First-principles data

A Se dopant on a S site (Se_S) (site 2 of 3) in Rb2Ag4S3 [C2/m] (1 of 12 replaced) was studied in MS0 (remark: doubtful: it includes the strain energy of another functional's geometry), where its substitution energy equals -0.06 eV. Within GGA-PBEsol, a Pb dopant on a Mn site (Pb_Mn) in G-phase MnAl12 (1 of 4 replaced) is found to have a substitution energy of 4.57 eV. Within HSE, a W dopant on a Ta site (W_Ta) in KLa2TaO6 [R3] (1 of 4 replaced) is found to have a substitution energy of 3.80 eV. A Ga dopant on a Zn site (Ga_Zn) (12-fold site) in Sc2Cu2Zn3 [C2/m] (1 of 12 replaced) was studied in PET-OMat-S (machine-learned potential), where its substitution energy equals -0.29 eV. Within GGA-PBEsol, a Ga dopant on an In site (Ga_In) (site 2 of 2) in ordered In0.75Al0.25P0.5As0.5 [Amm2] (1 of 12 replaced) is found to have a substitution energy of -0.35 eV. In substituting for Zn in Cu2ZnGaTe4 [I-42m] (1 in 4) was studied in r²SCAN, where its substitution energy equals -0.22 eV. Zr substituting for Nb (site 3 of 3) in Nb5Ru6Pt [C2/m] (1 in 10) was studied in vdW-DF2, where its substitution energy equals -0.75 eV. Ga substituting for Si in Heusler MnCo2Si [Fm-3m] (1 in 8) was studied in PET-OMat-S (machine-learned potential), where its substitution energy equals 0.65 eV. An In dopant on a Ge site (In_Ge) (next to 2 Ni, 2 Pt and 6 Ti) in Ti3Pt2NiGe3 [Imm2] (1 of 12 replaced) was studied in HSE (remark: doubtful: it includes the strain energy of another functional's geometry), where its substitution energy equals 1.77 eV. Within WC, a W dopant on a vanadium site (W_V) in HfV6Ge6 [P6/mmm] (1 of 18 replaced) (remark: doubtful: it includes the strain energy of another functional's geometry) is found to have a substitution energy of 1.04 eV. Within mBEEF, a F dopant on a S site (F_S) (site 1 of 2) in tantalum disulfide [R-3m] (1 of 16 replaced) (remark: doubtful: it includes the strain energy of another functional's geometry) is found to have a substitution energy of -2.25 eV. S substituting for Se (site 2 of 8) in Hf2ZrSnSe8 [P3m1] (1 in 24) was studied in r²SCAN+D3(BJ), where its substitution energy equals -0.45 eV. Within BEEF-vdW, a Si dopant on a P site (Si_P) in AcZnPO [P4/nmm] (1 of 8 replaced) is found to have a substitution energy of 1.83 eV. Within GGA-PBEsol, a Ge dopant on a Ga site (Ge_Ga) in MAX-phase niobium gallium carbide (1 of 8 replaced) is found to have a substitution energy of -0.03 eV. Within rVV10, P substituting for Se (site 1 of 2) in TiPt2S2Se4 [P-3m1] (1 in 16) is found to have a substitution energy of 0.58 eV. Within r²SCAN+SOC, a Ca dopant on an Y site (Ca_Y) (next to 1 Sc, 8 Y and 4 Zn) in Y2ScZn [P4mm] (1 of 16 replaced) (remark: doubtful: it includes the strain energy of another functional's geometry) is found to have a substitution energy of 0.33 eV.